We ran r2SCAN meta-GGA on Ga_Hf point defect close to the interface of amorphous HfO₂ on amorphous InGaZn₄O₇ (within a-HfO₂, 3.8 Å beyond interface 1, first shell of 7 O) (remark: one site in one model; a metastable level in HSE06; includes a wider rearrangement of the stack; involves a charge at which the stack's own anions bond to each other; not converged with the cell's size; its depth differs with its charge; the same calculation in HSE06 missed its lab check) and found that its transition level above valence band of amorphous InGaZn4O7 (+1/0) is 0.82 eV.
When substitutional carbon (C_O) with additional hydrogen near the a-Al₂O₃/a-InGaZn₄O₇ heterointerface (6.6 Å into the a-InGaZn₄O₇ from interface 1) is calculated with HISS (remark: one site in one model; a metastable level in HSE06; the passivant doesn't stay bonded at the defect; includes a wider rearrangement of the stack; the same calculation in HSE06 missed its lab check), the transition level above valence band of amorphous InGaZn4O7 (0/-1) is 2.20 eV.